At the r2SCAN+rVV10 with HSE06 band edges level, a TiSi2(010) [Cmcm] contact on rhombohedral ZnTiO3(10-14) (remark: this method failed a lab check: a barrier's change between two metals on one substrate) shows an E_c − E_F at the interface of 0.87 eV and an E_F − E_v at the interface of 3.89 eV.
According to HSE06 with spin–orbit coupling, the interface of InxAl1−xP (x = 0.9375) with In0.5Ga0.5As0.875P0.125, strained to InP (001) has a conduction-band edge of In0.5Ga0.5As0.875P0.125 above that of In0.9375Al0.0625P of -0.312 eV, a valence-band edge of In0.9375Al0.0625P above that of In0.5Ga0.5As0.875P0.125 of -0.424 eV, a calculated band gap E_g of In0.9375Al0.0625P of 1.483 eV and a calculated band gap E_g of In0.5Ga0.5As0.875P0.125 of 0.747 eV.